DFT results

formula & symmetry & method & mean distance from Ag to its 8 nearest neighbours [Å] \\
\hline
Co$_2$RhNiAgAl$_5$ & Amm2, no. 38 & DFT (r2SCAN) & 2.644 \\
Ca4Cu3AgCo2O4S4 & C222 & DFT-PBEsol & 2.595 \\